Relaxed structures from a DFT study of interstitial O at the As core of the 90° Shockley partial in GaAs (F-43m)

They can include metastable forms and reference structures, such as a clean host or a free molecule. Learned potentials proposed many of the starting structures, and made any amorphous part.

The defect in the dipole's cell (As288Ga288O, charge -3, net moment 1 μB), relaxed in r2SCAN:
577
Lattice="19.6274 -19.6999 0.0151 21.968 19.6999 -0.0305 0 0 16.0337" pbc="T T T"
As 20.42 -16.835 0.024
Ga 22.708 -15.999 0.021
As 15.663 -13.558 0.017
As 22.617 -13.541 0.014
Ga 17.981 -12.73 0.017
As 10.974 -10.262 0.024
As 17.963 -10.266 0.014
Ga 20.283 -9.445 0.01
As 20.324 -6.986 0.009
Ga 15.705 -6.15 0.004
Ga 22.642 -6.157 0.003
Ga 8.601 -6.116 0.024
As 8.512 -3.658 0.028
As 15.834 -3.692 0.001
As 22.759 -3.702 0.004
Ga 3.826 -2.867 0.028
Ga 18.196 -2.877 0.006
Ga 25.08 -2.872 -0.006
As 18.533 -0.432 0.008
As 25.323 -0.418 0.001
As 38.199 -0.439 0.027
Ga 1.137 0.407 0.042
Ga 20.859 0.413 0.002
Ga 27.637 0.41 -0.002
As 28.118 2.841 0.025
As 35.403 2.812 -0.007
As 21.139 2.863 0.003
As 14.356 3.002 -0.006
Ga 30.532 3.601 0.047
Ga 16.64 3.748 0.001
Ga 23.475 3.695 0.009
Ga 37.722 3.674 -0.018
As 30.578 6.097 0.024
As 16.712 6.182 -0.001
As 23.585 6.154 0.002
Ga 32.919 6.941 0.009
Ga 19.006 6.99 -0.005
Ga 25.916 6.972 0.012
As 19.029 9.435 -0.005
As 25.951 9.435 0.003
Ga 14.436 10.213 -0.001
Ga 21.328 10.26 -0.004
Ga 28.278 10.257 0.009
As 14.415 12.643 0.01
As 21.294 12.71 -0.004
As 28.254 12.724 -0.002
Ga 16.697 13.475 0.015
Ga 23.594 13.54 -0.004
As 23.496 15.991 -0.004
Ga 18.861 16.804 0.006
As 36.247 -3.791 0.065
As 3.477 -0.416 0.098
Ga 7.917 0.401 0.068
Ga 35.86 0.368 0.165
Ga 13.882 0.621 0.278
O 30.395 -0.306 1.335
Ga 11.642 0.615 1.313
Ga 12.183 -6.056 1.949
As 12.246 -3.572 1.859
As 28.739 -0.564 1.927
As 10.963 2.937 1.902
Ga 8.704 7.031 1.946
As 16.966 -16.827 2.026
Ga 19.267 -15.998 2.028
As 19.162 -13.541 2.022
As 26.045 -13.496 1.993
Ga 14.492 -12.727 2.026
Ga 21.466 -12.721 2.017
As 21.437 -10.266 2.013
As 14.48 -10.249 2.016
As 28.313 -10.237 1.985
Ga 30.623 -9.467 1.992
Ga 9.818 -9.393 2.033
Ga 16.81 -9.429 2.022
Ga 23.738 -9.437 2.009
As 16.849 -6.962 2.025
As 23.769 -6.991 2.005
As 30.618 -7.04 1.998
As 9.833 -6.898 2.022
Ga 19.186 -6.153 2.018
Ga 26.076 -6.188 1.994
Ga 32.899 -6.216 2.019
As 32.862 -3.784 2.036
As 5.04 -3.668 2.039
As 19.312 -3.695 2.025
As 26.161 -3.748 1.99
Ga 28.47 -2.995 1.996
Ga 21.652 -2.862 2.016
Ga 14.688 -2.815 1.985
As 21.935 -0.412 2.033
Ga 32.064 0.299 2.035
Ga 17.495 0.403 2.036
Ga 24.279 0.423 2.032
Ga 39.328 0.419 2
As 31.876 2.78 1.99
As 4.234 2.875 2.013
As 17.713 2.86 2.004
As 24.62 2.871 2.016
Ga 34.221 3.636 2.007
Ga 20.017 3.692 2.009
Ga 26.998 3.674 2.036
Ga 6.486 3.762 1.969
Ga 13.207 3.826 1.971
As 20.129 6.148 2
As 27.082 6.145 2.017
As 34.138 6.12 2.002
As 13.267 6.245 1.997
Ga 29.438 6.937 2.035
Ga 15.575 6.987 2
Ga 22.439 6.981 2.004
As 15.586 9.42 2.001
As 22.479 9.439 2.001
As 29.464 9.429 2.013
Ga 17.88 10.234 2.004
Ga 24.792 10.272 2.004
As 17.852 12.672 2.01
As 24.772 12.731 2.003
Ga 20.131 13.523 2
Ga 27.087 13.571 2.005
As 20.032 15.972 2
Ga 22.306 16.812 1.996
As 22.01 19.27 2.006
Ga 35.1 -2.888 2.051
Ga 7.356 -2.788 2.075
As 34.697 -0.462 2.144
As 15.205 -0.403 2.064
Ga 4.664 0.428 2.084
As 7.047 -0.333 2.216
As 11.752 -0.36 3.641
Ga 11.196 -2.751 3.92
Ga 9.851 3.814 3.931
As 9.845 6.246 3.943
As 20.43 -16.825 4.039
Ga 22.721 -15.996 4.036
As 15.694 -13.531 4.03
As 22.617 -13.542 4.024
Ga 18.007 -12.714 4.03
Ga 24.908 -12.712 4.014
As 10.986 -10.26 4.03
As 17.981 -10.254 4.023
As 24.874 -10.265 4.011
Ga 27.171 -9.452 3.998
Ga 13.309 -9.392 4.014
Ga 20.298 -9.436 4.019
As 20.342 -6.979 4.016
As 27.181 -7.021 4.004
As 13.329 -6.901 3.991
Ga 29.487 -6.261 4.008
Ga 15.685 -6.114 4.029
Ga 22.658 -6.146 4.011
Ga 8.679 -5.999 4.032
As 29.511 -3.853 4.012
As 36.265 -3.756 4.018
As 22.789 -3.692 4.007
As 15.78 -3.647 4.038
As 8.709 -3.491 4.041
Ga 3.799 -2.873 4.032
Ga 18.163 -2.857 4.027
Ga 25.115 -2.859 4.003
As 3.465 -0.418 4.038
As 25.49 -0.419 3.972
As 38.282 -0.42 4.02
Ga 1.145 0.42 4.03
Ga 35.969 0.419 3.971
As 28.217 2.829 4.013
As 14.278 2.87 3.959
As 21.142 2.867 4.012
As 35.464 2.859 4.016
As 7.567 3.006 4.001
Ga 30.673 3.512 4.033
Ga 16.576 3.677 4
Ga 23.476 3.704 4.01
Ga 37.767 3.707 4.01
As 30.628 6.041 4.02
As 16.682 6.13 3.999
As 23.591 6.166 4.005
Ga 32.949 6.943 4.007
Ga 12.137 7.035 3.998
Ga 18.984 6.954 4.003
Ga 25.923 6.995 4.006
As 19.02 9.403 4.002
As 12.134 9.461 3.997
As 25.972 9.464 4.004
Ga 14.441 10.232 3.997
Ga 21.316 10.248 4.004
Ga 28.304 10.306 4.003
As 14.425 12.662 3.995
As 21.286 12.701 4.004
As 28.313 12.791 4.002
Ga 16.703 13.502 4.004
Ga 23.584 13.534 4.004
As 23.476 15.987 4.004
Ga 18.888 16.817 4.003
Ga 31.756 -2.958 4.063
As 18.495 -0.412 4.091
Ga 14.05 0.395 4.052
Ga 20.833 0.415 4.05
Ga 27.898 0.375 4.068
As 31.414 -0.567 4.32
Ga 8.075 0.618 4.303
Ga 10.311 0.607 5.338
As 10.937 2.933 5.912
As 19.166 -13.541 6.04
As 26.041 -13.497 6.034
Ga 14.507 -12.715 6.033
Ga 21.469 -12.72 6.033
As 21.44 -10.263 6.027
As 14.488 -10.241 6.016
As 28.316 -10.246 6.001
Ga 30.619 -9.457 6.02
Ga 9.819 -9.392 6.028
Ga 16.818 -9.43 6.026
Ga 23.741 -9.429 6.014
As 16.861 -6.968 6.018
As 23.776 -6.98 6.017
As 30.623 -7.033 6.022
As 9.832 -6.9 6.034
Ga 32.925 -6.258 6.022
Ga 19.196 -6.155 6.02
Ga 26.083 -6.165 6.009
Ga 12.179 -6.056 6.016
As 32.903 -3.836 6.022
As 5.013 -3.694 6.027
As 19.328 -3.701 6.014
As 26.178 -3.722 6.014
As 12.232 -3.567 6.014
Ga 21.669 -2.865 6.011
Ga 28.472 -2.887 5.989
Ga 35.131 -2.918 6.009
Ga 7.315 -2.807 6.026
As 29.022 -0.524 6.001
As 22.004 -0.42 6.008
As 34.981 -0.449 5.964
Ga 24.345 0.415 5.97
Ga 39.346 0.42 6.045
As 4.223 2.88 6.035
As 17.687 2.857 6.011
As 24.637 2.871 5.994
Ga 13.228 3.724 5.972
Ga 20.005 3.682 6.008
Ga 27.01 3.684 5.985
Ga 34.244 3.667 6.03
Ga 6.487 3.762 6.032
As 20.122 6.14 6.008
As 34.156 6.141 6.013
As 13.254 6.174 5.987
As 27.083 6.154 5.998
Ga 8.707 7.016 5.966
Ga 15.556 6.964 5.997
Ga 22.433 6.975 6.005
Ga 29.436 6.951 5.987
As 15.58 9.403 5.995
As 22.474 9.432 6.006
As 29.463 9.439 5.998
Ga 17.876 10.224 6
Ga 24.786 10.262 6.004
As 17.854 12.666 5.995
As 24.761 12.719 6.006
Ga 20.133 13.525 6.008
Ga 27.074 13.553 5.999
As 20.038 15.978 6.009
Ga 22.314 16.82 6.015
As 22.051 19.283 6.031
As 16.969 -16.827 6.06
Ga 19.271 -16.001 6.054
Ga 14.642 -2.785 6.066
As 6.758 -0.396 6.108
Ga 4.476 0.416 6.082
Ga 17.31 0.413 6.085
As 31.934 2.757 6.075
As 14.919 -0.334 6.207
Ga 32.668 0.339 6.152
As 10.202 -0.386 7.645
Ga 10.82 -2.774 7.921
Ga 27.772 0.379 7.916
Ga 9.868 3.781 7.933
As 15.675 -13.546 8.047
As 22.617 -13.54 8.041
Ga 17.992 -12.723 8.046
Ga 24.898 -12.674 8.027
As 10.977 -10.254 8.036
As 17.969 -10.259 8.037
As 24.88 -10.231 8.022
Ga 13.313 -9.429 8.024
Ga 20.289 -9.439 8.032
Ga 27.184 -9.422 8.004
As 13.358 -6.951 7.999
As 20.33 -6.981 8.03
As 27.211 -6.98 8.012
Ga 29.518 -6.185 8.022
Ga 8.6 -6.115 8.039
Ga 15.707 -6.147 8.026
Ga 22.649 -6.15 8.024
As 36.273 -3.804 7.989
As 8.51 -3.657 8.045
As 15.837 -3.689 8.019
As 22.772 -3.695 8.025
As 29.567 -3.744 8.008
Ga 18.2 -2.874 8.023
Ga 25.095 -2.858 8.012
As 18.542 -0.43 8.018
As 25.405 -0.415 7.992
Ga 20.873 0.412 8.001
Ga 35.989 0.409 7.965
As 28.146 2.837 7.982
As 35.433 2.834 8.05
As 7.626 2.884 8.011
As 21.142 2.863 8.009
As 14.355 3.001 8.008
Ga 30.555 3.612 7.984
Ga 16.638 3.749 8.012
Ga 23.479 3.692 7.995
Ga 37.748 3.688 8.049
As 30.587 6.105 7.99
As 9.839 6.215 7.965
As 16.711 6.182 8.004
As 23.585 6.153 8.006
Ga 12.136 6.997 7.992
Ga 19.005 6.989 8.011
Ga 25.916 6.975 8.002
Ga 32.926 6.951 8.002
As 12.134 9.428 7.999
As 19.03 9.434 8.01
As 25.95 9.438 8.008
Ga 14.443 10.197 8.002
Ga 21.328 10.261 8.01
Ga 28.276 10.262 8.003
As 14.43 12.623 8.005
As 21.295 12.711 8.013
As 28.252 12.727 8.006
Ga 16.71 13.461 7.997
Ga 23.594 13.541 8.014
As 23.497 15.992 8.018
Ga 18.883 16.798 8.017
As 20.419 -16.834 8.07
Ga 22.707 -15.999 8.055
Ga 31.887 -3.048 8.081
Ga 3.826 -2.867 8.05
As 3.476 -0.415 8.132
As 38.28 -0.439 8.063
Ga 1.135 0.409 8.108
Ga 7.913 0.401 8.088
Ga 13.88 0.619 8.293
As 32.453 -0.665 8.407
Ga 11.641 0.613 9.329
As 34.648 -0.652 9.702
As 12.245 -3.571 9.876
As 10.965 2.934 9.918
As 26.044 -13.499 10.014
Ga 14.446 -12.78 10.049
Ga 21.454 -12.727 10.044
As 14.459 -10.287 10.039
As 21.436 -10.269 10.034
As 28.307 -10.244 10.005
Ga 16.791 -9.453 10.043
Ga 30.613 -9.481 10.018
Ga 9.817 -9.394 10.045
Ga 23.741 -9.426 10.03
As 30.609 -7.054 10.023
As 16.84 -6.98 10.045
As 23.783 -6.974 10.026
As 9.832 -6.899 10.038
Ga 32.921 -6.351 10.048
Ga 19.178 -6.163 10.037
Ga 12.182 -6.056 9.968
Ga 26.093 -6.147 10.016
As 19.308 -3.702 10.042
As 26.201 -3.695 10.016
Ga 35.138 -3.052 9.998
Ga 21.649 -2.864 10.028
Ga 28.517 -2.884 10.017
Ga 14.688 -2.814 10.001
As 21.939 -0.414 10.032
As 28.751 -0.429 9.987
Ga 17.5 0.405 10.045
Ga 24.286 0.424 9.999
Ga 31.043 0.4 10.046
As 31.626 2.809 10.03
As 4.238 2.871 10.038
As 17.716 2.864 10.016
As 24.611 2.873 10.005
Ga 34.067 3.564 10.02
Ga 20.023 3.693 10.019
Ga 26.978 3.682 9.988
Ga 6.488 3.759 9.991
Ga 13.209 3.821 9.987
As 20.13 6.149 10.016
As 34.072 6.069 10.007
As 13.271 6.239 10.012
As 27.073 6.152 10.005
Ga 8.701 7.025 9.967
Ga 15.58 6.974 10.011
Ga 22.443 6.978 10.014
Ga 29.419 6.964 10
As 15.594 9.401 10.005
As 22.478 9.437 10.016
As 29.457 9.447 10.007
Ga 17.88 10.237 10.016
Ga 24.793 10.266 10.017
As 17.848 12.678 10.017
As 24.77 12.726 10.021
Ga 20.13 13.522 10.017
Ga 27.087 13.565 10.021
As 20.029 15.964 10.024
Ga 22.3 16.809 10.02
As 16.943 -16.89 10.077
Ga 19.24 -16.019 10.076
As 19.147 -13.56 10.051
As 32.913 -3.948 10.07
As 5.038 -3.674 10.059
Ga 7.354 -2.791 10.094
As 15.209 -0.403 10.077
Ga 4.664 0.422 10.115
As 21.963 19.258 10.051
As 7.047 -0.336 10.237
Ga 39.233 0.334 10.172
As 11.758 -0.361 11.657
Ga 11.196 -2.751 11.937
Ga 9.855 3.806 11.948
As 15.595 -13.668 12.049
As 22.619 -13.542 12.042
Ga 17.932 -12.791 12.049
Ga 24.91 -12.704 12.031
As 10.973 -10.271 12.047
As 17.943 -10.312 12.04
As 24.883 -10.251 12.028
Ga 20.268 -9.469 12.036
Ga 13.296 -9.407 12.031
Ga 27.182 -9.426 12.014
As 20.325 -7.004 12.033
As 27.207 -6.981 12.02
As 13.323 -6.912 12.008
Ga 22.644 -6.157 12.028
Ga 29.514 -6.191 12.024
Ga 15.678 -6.122 12.045
Ga 8.678 -6.004 12.05
As 36.292 -3.759 12.035
As 22.776 -3.701 12.025
As 29.577 -3.743 12.026
Ga 31.878 -2.966 12.038
Ga 18.157 -2.859 12.04
Ga 25.099 -2.86 12.019
As 32.017 -0.497 12.018
As 37.918 -0.47 12.05
As 25.378 -0.409 12.011
Ga 34.353 0.32 12.03
Ga 27.711 0.426 12.017
As 35.177 2.69 12.034
As 14.284 2.87 11.975
As 21.146 2.866 12.025
As 28.09 2.869 12.022
As 7.573 2.999 12.018
Ga 37.633 3.521 12.032
Ga 16.583 3.678 12.017
Ga 23.482 3.701 12.019
Ga 30.473 3.672 12.036
As 16.685 6.131 12.019
As 30.559 6.141 12.025
As 9.845 6.236 11.959
As 23.595 6.163 12.019
Ga 32.915 6.929 12.024
Ga 12.137 7.021 12.014
Ga 18.985 6.96 12.021
Ga 25.928 6.986 12.018
As 12.136 9.443 12.012
As 19.015 9.412 12.022
As 25.972 9.456 12.019
Ga 14.457 10.17 12.017
Ga 21.315 10.246 12.022
Ga 28.304 10.297 12.019
As 14.453 12.581 12.018
As 21.279 12.699 12.025
As 28.313 12.783 12.019
Ga 16.7 13.499 12.019
Ga 23.579 13.527 12.023
As 23.469 15.978 12.027
Ga 18.914 16.879 12.024
As 20.435 -16.843 12.062
Ga 22.721 -15.998 12.056
As 15.775 -3.653 12.054
As 8.709 -3.495 12.058
Ga 3.792 -2.882 12.053
As 3.452 -0.427 12.061
As 18.493 -0.413 12.101
Ga 1.121 0.393 12.061
Ga 14.057 0.394 12.067
Ga 20.832 0.415 12.053
Ga 8.083 0.612 12.319
Ga 10.318 0.605 13.354
As 10.942 2.931 13.929
Ga 19.234 -16.027 14.048
As 19.143 -13.566 14.048
As 26.041 -13.5 14.047
Ga 14.439 -12.786 14.045
Ga 21.452 -12.731 14.043
As 14.457 -10.293 14.028
As 21.433 -10.272 14.04
As 28.308 -10.255 14.012
Ga 16.79 -9.463 14.038
Ga 30.608 -9.474 14.025
Ga 9.815 -9.398 14.05
Ga 23.738 -9.429 14.028
As 30.609 -7.052 14.024
As 16.845 -6.994 14.031
As 23.778 -6.976 14.031
Ga 32.92 -6.345 14.016
Ga 19.18 -6.171 14.033
Ga 26.088 -6.15 14.024
Ga 12.177 -6.059 14.031
As 32.914 -3.948 14.003
As 5.014 -3.703 14.044
As 19.313 -3.713 14.028
As 26.19 -3.699 14.026
As 12.232 -3.569 14.029
Ga 21.652 -2.875 14.026
Ga 28.502 -2.887 14.03
Ga 7.316 -2.812 14.041
As 21.958 -0.425 14.033
As 28.741 -0.435 14.047
Ga 39.207 0.327 13.956
Ga 24.275 0.429 14.013
Ga 31.048 0.363 14.017
As 31.61 2.79 14.038
As 4.231 2.875 14.046
As 17.692 2.858 14.031
As 24.608 2.876 14.033
Ga 13.232 3.72 13.989
Ga 20.012 3.681 14.027
Ga 26.971 3.693 14.047
Ga 6.492 3.759 14.045
As 20.125 6.141 14.026
As 34.067 6.059 14.04
As 13.258 6.169 14.005
As 27.07 6.159 14.035
Ga 8.704 7.009 13.978
Ga 15.56 6.957 14.025
Ga 22.439 6.97 14.026
Ga 29.418 6.965 14.048
As 15.582 9.394 14.034
As 22.475 9.428 14.025
As 29.455 9.447 14.033
Ga 17.871 10.236 14.025
Ga 24.79 10.254 14.025
As 17.838 12.681 14.03
As 24.761 12.711 14.024
Ga 20.123 13.527 14.03
Ga 27.075 13.543 14.019
As 20.021 15.972 14.032
Ga 22.296 16.817 14.034
As 21.976 19.269 14.041
As 16.932 -16.894 14.056
As 9.83 -6.904 14.051
Ga 35.136 -3.051 14.069
Ga 14.642 -2.785 14.081
As 6.764 -0.401 14.121
Ga 4.484 0.411 14.089
Ga 17.314 0.414 14.101
Ga 34.047 3.549 14.05
As 14.922 -0.334 14.224
As 34.649 -0.655 14.345
As 32.504 -0.623 15.635
As 10.206 -0.386 15.661
Ga 10.821 -2.775 15.937
Ga 9.87 3.781 15.948
Ga 24.899 -12.674 16.037
As 24.88 -10.232 16.034
Ga 13.309 -9.434 16.034
Ga 27.185 -9.423 16.015
As 13.356 -6.955 16.011
As 27.215 -6.982 16.021
Ga 29.525 -6.187 16.025
As 29.596 -3.747 16.015
Ga 31.898 -2.975 15.971
As 7.628 2.884 16.025
As 9.839 6.216 15.979
Ga 12.137 6.998 16.005
As 12.133 9.429 16.009
